surface reaction Ni(C₂H₄)Cl_ads → NiCl_ads + C₂H₄_ads on Ni₂Al₃(101̄1), Al termination | harmonic transition-state theory on RPBE//rev-vdW-DF2 (remark: a bond is so stretched that an adsorbate may be little more than its pieces; the barrier may be too low, as DFT didn't follow the whole path) | log10 of the forward rate constant in s⁻¹ (200 °C) 5.1 | log10 of the forward rate constant in s⁻¹ (300 °C) 6.4 | log10 of the forward rate constant in s⁻¹ (400 °C) 7.4
reaction MoO2(acac)2* + O* → MoO2(acac)* + CH3C(O)2CHC(CH3)O* on Mo(321) precovered with 7.8 O per nm², 1.67 nm² cell, acac: acetylacetonate | harmonic transition-state theory on optB88-vdW//rev-vdW-DF2 (remark: the same calculation in rev-vdW-DF2 missed its lab check on clean surfaces' barriers; the layer rearranges into a higher form than its reference, and a lower one may exist; only an estimate, as no saddle converged; may be too fast, as any rise to the separated fragments isn't counted) | log10 of the forward rate constant in s⁻¹ (200 °C, per site at unit coverages) -20.6 | log10 of the forward rate constant in s⁻¹ (300 °C, per site at unit coverages) -15.2 | log10 of the forward rate constant in s⁻¹ (400 °C, per site at unit coverages) -11.4
reaction Ir(CH2CHCHCH2)(Cp)* → Ir(CH2CHCCH2)(Cp)* + H* on Ir(211) precovered with 7.7 NH per nm², in-plane cell area 1.82 nm² | harmonic transition-state theory on rev-vdW-DF2 (remark: this method missed its lab check on clean surfaces' barriers; the barrier may be too high, as the path starts above the reactants' lowest state; may be too fast, as any rise to the separated fragments isn't counted) | log10 of the forward rate constant in s⁻¹ (200 °C) 3.2 | log10 of the forward rate constant in s⁻¹ (300 °C) 4.9 | log10 of the forward rate constant in s⁻¹ (400 °C) 6.1
the reaction CH3CH(CH3)OH* → CH3CH(CH3)O* + H* on Rh(111) precovered with 1.9 acac per nm², 1.57 nm² cell, acac: acetylacetonate | harmonic transition-state theory on r²SCAN+rVV10//rev-vdW-DF2 (remark: the same calculation in rev-vdW-DF2 missed its lab check on clean surfaces' barriers; the barrier may be too high, as the path starts above the reactants' lowest state; the slab's lower magnetic state isn't used; may be too fast, as any rise to the separated fragments isn't counted) | log10 of the forward rate constant in s⁻¹ (200 °C) 2.6 | log10 of the forward rate constant in s⁻¹ (300 °C) 4.4 | log10 of the forward rate constant in s⁻¹ (400 °C) 5.7
the reaction Mo(CH3NCH2)(N(CH3)2)* → Mo(N(CH3)2)* + CH3NCH2* on Mo/Si-terminated tetragonal MoSi2(110) | harmonic transition-state theory on r²SCAN+rVV10//rev-vdW-DF2 (remark: the same calculation in rev-vdW-DF2 missed its lab check on barriers; the saddle has no imaginary mode on a rigid slab; a much lower path may exist) | log10 of the forward rate constant in s⁻¹ (200 °C) -3.6 | log10 of the forward rate constant in s⁻¹ (300 °C) -0.6 | log10 of the forward rate constant in s⁻¹ (400 °C) 1.5 | log10 of the backward rate constant in s⁻¹ (300 °C, per site at unit coverages) 3.4
the reaction AlH(CH3)2* → Al(CH3)2* + H* on Al/Ni-terminated NiAl(110) precovered with 3.0 Me-amd per nm², 1.64 nm² cell, Me-amd: N,N'-dimethylacetamidinate | harmonic transition-state theory on rev-vdW-DF2 (remark: this method missed its lab check on clean surfaces' barriers) | log10 of the forward rate constant in s⁻¹ (200 °C) 12.9 | log10 of the forward rate constant in s⁻¹ (300 °C) 12.9 | log10 of the forward rate constant in s⁻¹ (400 °C) 12.9 | log10 of the backward rate constant in s⁻¹ (300 °C, per site at unit coverages) 8.1 | log10 of the reaction probability per collision from the gas (300 °C, if the layer doesn't block it) 0.0
reaction Ru(Me-amd)2* → Ru(CH3NC(CH3)NCH2)(Me-amd)* + H* on Ru(10-15), Me-amd: N,N'-dimethylacetamidinate | harmonic transition-state theory on optB88-vdW//rev-vdW-DF2 (remark: the same calculation in rev-vdW-DF2 missed its lab check on barriers; the barrier may be far too high, as the path may not begin at the reactant's lowest pose) | log10 of the forward rate constant in s⁻¹ (200 °C) 4.6 | log10 of the forward rate constant in s⁻¹ (300 °C) 6.0 | log10 of the forward rate constant in s⁻¹ (400 °C) 7.0 | log10 of the backward rate constant in s⁻¹ (300 °C, per site at unit coverages) 3.4
step Ti(CH₃)Cl₃* + SiI₃* → Ti(CH₃)Cl₂* + SiClI₃* on the Si/Ti-terminated (131) facet of C54-TiSi₂ (axes a < b < c) | harmonic transition-state theory on RPBE//rev-vdW-DF2 (remark: the barrier may be far too high, as the top wasn't joined to the reactant; no saddle, as the path falls straight to the products; a reactant or product has no intact minimum) | log10 of the forward rate constant in s⁻¹ (200 °C, per site at unit coverages) -7.7 | log10 of the forward rate constant in s⁻¹ (300 °C, per site at unit coverages) -4.1 | log10 of the forward rate constant in s⁻¹ (400 °C, per site at unit coverages) -1.5